| formula | system | theory | remark | reaction energy of the ligand uptake step [eV] |
|---|---|---|---|---|
| fluorinated m-ZrO2(-111) with 18.0 F/nm² | reaction Zr(NH2)2* + F* + NH3(g) → Zr(NH2)3* + HF(g) at a top Zr atom (originally bonded to 6 F; already out on the surface, 6.4 Å from its lattice site), surface: rebuilt, cell area: 1.33 nm² | RPBE//r²SCAN+rVV10 | not checked against measurements; a state may be metastable; includes a rearrangement of the surface; the surface has many rebuilt forms, and lower ones may exist; the surface is metastable, as it has a lower form | -0.24 |
| ZnF2 (110) with one ZnF2 unit added | reaction Zn(HCOO)* + F* + HCOOH(g) → Zn(HCOO)2* + HF(g) at the added Zn atom (originally bonded to 5 F), A = 1.65 nm² per surface cell | r²SCAN+rVV10 | not checked against measurements | -0.54 |
| clean rutile SnO2(110) surface | reaction Sn(OiPr)* + iPrOH(g) → Sn(OiPr)2* + H* (on O) at a top Sn atom (originally bonded to 5 O), A = 1.29 nm² per surface cell | r²SCAN+rVV10 | not checked against measurements; a state may be metastable; sensitive to the slab's thickness | -0.20 |
| 5-coordinated surface site of FeF3 (01-12) | reaction Fe(CH3)* + F* + Al(CH3)3(g) → Fe(CH3)2* + AlF(CH3)2(g) at a top Fe atom (originally bonded to 5 F), A = 1.33 nm² per surface cell | RPBE//r²SCAN+rVV10 | not checked against measurements; a state may be metastable; its electronic state is in doubt | 0.07 |
| clean rutile TiO2(110) surface | reaction Ti(acnac)* + Hacnac(g) → Ti(acnac)2* + H* (on O) (acnac = 4-iminopent-2-en-2-olate) at a top Ti atom (originally bonded to 5 O), A = 1.15 nm² per surface cell | rev-vdW-DF2//r²SCAN+rVV10 | not checked against measurements; a state may be metastable; crowded by its periodic images; sensitive to the slab's thickness | -0.44 |
| HfO2(-111) (monoclinic, chlorinated surface, 9.2 Cl/nm²) | reaction Hf* + Cl* + H2O(g) → Hf(OH)* + HCl(g) at a top Hf atom (originally bonded to 4 O and 3 Cl), A = 1.31 nm² per surface cell | r²SCAN+rVV10 | not checked against measurements; a state may be metastable; includes the strain of a crowded layer; may include a rearrangement of the surface | -1.08 |
| fluorinated alpha-Al2O3(0001), 10.2 F/nm² | reaction Al(NH2)2* + F* + NH3(g) → Al(NH2)3* + HF(g) at a top Al atom (originally bonded to 3 F and 3 O), surface: rebuilt, cell area: 1.37 nm² | r²SCAN+rVV10 | not checked against measurements; the surface has many rebuilt forms, and lower ones may exist | 0.92 |
| 6-coordinate surface site on α-AlF3(01-12) | reaction Al(CH3)* + F* + Al(CH3)3(g) → Al(CH3)2* + AlF(CH3)2(g) at a top Al atom (originally bonded to 6 F), A = 1.92 nm² per surface cell | HSE06-D3(BJ)//r²SCAN+rVV10 | not checked against measurements | 0.91 |